When an O atom (neighbours Ga at 1.92 Å (which has 5 O), Zn at 1.94 Å (4 O), Zn at 2.08 Å (5 O), In at 2.36 Å (6 O)) in melt-quenched amorphous InGaZnO₄ (quench rate 270 K/ps) (defect-free quenched configuration #7, spectral broadening 1 eV, measured ZnO peak used as the energy calibration standard) is calculated with r2SCAN with a full core hole (remark: such values missed their lab check; a learned potential made the glass), the onset energy of the oxygen K-edge NEXAFS spectrum at the 0.25 Mb level is 532.15 eV, the O K-edge absorption centroid position in the 528–548 eV window is 538.71 eV, the X-ray absorption peak energy Ep (O K edge, 1st of 3 peaks) is 534.0 eV, the O K-edge absorption peak energy (2nd of 3 peaks) is 539.4 eV and the photon energy at the 3rd of 3 O K-edge absorption maxima is 541.9 eV.